First-principles data

## bare Ir(111) slab, Ru atom (in C14H17Ru; bonded to 10 C) of the adsorbed product of the step Ru(EtCp)2 → C14H17Ru* + H* (Ru(EtCp)2 dissociates at a C-H bond of an ethyl's CH3), surface coverage 0.98 nm⁻²
r2SCAN+rVV10 results
remark: the product may have lower forms
shortest Ru–C bond: 2.16 angstrom
max. Ru-C bond distance: 2.21 angstrom
Δz above the uppermost heavy atom of the adsorbate-free surface: 4.4 angstrom

## bare RuAl(110), Ru atom (bonded to 7 C, and to 2 Al and 2 Ru of the surface) of intact adsorbed Ru(EtCp)2, coverage 1.00 per nm²
r2SCAN+rVV10 results
remark: partly dissociated, with a bond stretched by over 18%; at best metastable, as a reacted form is lower
shortest Ru–C bond: 2.12 angstrom
max. Ru-C bond distance: 2.37 angstrom
minimum Ru–Al bond distance to the substrate: 2.61 angstrom
length of the longest bond from ruthenium to surface aluminum: 2.71 angstrom
shortest bond length Ru-Ru (to the surface): 2.89 Å
longest bond length Ru-Ru (to the surface): 3.04 Å

## bare Rh(111) slab, Ru atom (in C8H10O2Ru; bonded to 6 C, and to Rh of the surface) of the adsorbed product of the step Ru(dmbd)(CO)3 → Ru(dmbd)(CO)2* + CO* (dmbd = 2,3-dimethylbutadiene), surface coverage 1.01 nm⁻²
r2SCAN+rVV10 results
remark: the product may have lower forms
shortest Ru–C bond: 1.99 angstrom
max. Ru-C bond distance: 2.22 angstrom
d(Ru–Rh_surf): 2.61 angstrom
Δz above the uppermost heavy atom of the adsorbate-free surface: 2.2 angstrom

## hydroxylated α-cristobalite SiO2(101) (single silanols, 4.9 OH/nm²), Ru atom (in C7H11Ru; bonded to 5 C, and to 2 O of the surface) of the adsorbed product of the step O-H* + Ru(EtCp)(dmpd) → O-Ru(dmpd)* + EtCpH (dmpd = 2,4-dimethylpentadienyl), surface coverage 0.61 nm⁻²
r2SCAN+rVV10 results
remark: the product may have lower forms
shortest Ru–C bond: 2.07 angstrom
max. Ru-C bond distance: 2.15 angstrom
minimum Ru–O bond distance to the substrate: 2.00 angstrom
length of the longest bond from ruthenium to surface oxygen: 2.31 angstrom
Δz above the uppermost heavy atom of the adsorbate-free surface: 1.1 angstrom

## bare Ru(0001), Ru atom (in C10H9Ru; bonded to 8 C, and to 3 Ru of the surface) of reacted RuCp2 (split into C10H9Ru (on Ru) and H (on Ru)), coverage 0.99 per nm²
r2SCAN+rVV10 results
remark: other products may be lower
shortest Ru–C bond: 2.09 angstrom
max. Ru-C bond distance: 2.29 angstrom
shortest bond length Ru-Ru (to the surface): 2.77 Å
longest bond length Ru-Ru (to the surface): 2.84 Å
Δz above the uppermost heavy atom of the adsorbate-free surface: 2.4 angstrom

## amorphous InGaZnO4 with 6.9 OH groups/nm², Ru atom (in a molecule with no bond to the surface; bonded to 10 C) of intact adsorbed Ru(EtCp)2, surface coverage 0.86 nm⁻²
r2SCAN+rVV10 results
remark: one small patch, and a learned potential made the glass; the surface is metastable, as it has a lower form
shortest Ru–C bond: 2.17 angstrom
max. Ru-C bond distance: 2.21 angstrom
Δz above the uppermost heavy atom of the adsorbate-free surface: 2.0 angstrom

## bare W(110), Ru atom (in C8H8O2Ru; bonded to 6 C, and to 2 W of the surface) of reacted tricarbonyl(1,3-cyclohexadiene)ruthenium (split into C8H8O2Ru (on W) and CO (on W)), coverage 0.88 per nm²
r2SCAN+rVV10 results
remark: other products may be lower
shortest Ru–C bond: 2.02 angstrom
max. Ru-C bond distance: 2.38 angstrom
minimum Ru–W bond distance to the substrate: 2.52 angstrom
length of the longest bond from ruthenium to surface tungsten: 2.81 angstrom
Δz above the uppermost heavy atom of the adsorbate-free surface: 2.1 angstrom